Computed values

Crystal, Space group, Theory, Result
Ti3TaMo8, #71, r2SCAN meta-GGA, worst-axis ρ_0λ 15.2 ×10⁻¹⁶ Ω m²
NbAu3Zn2, #123, r2SCAN meta-GGA, worst-axis ρ_0λ 17.6 ×10⁻¹⁶ Ω m²
Hf3Co8Ga, R3m, r2SCAN meta-GGA, worst-axis ρ_0λ 19.9 ×10⁻¹⁶ Ω m²; charge-current spin polarization P_j 35 %
LaYNi2, #26, r2SCAN meta-GGA, worst-axis ρ_0λ 29.6 ×10⁻¹⁶ Ω m²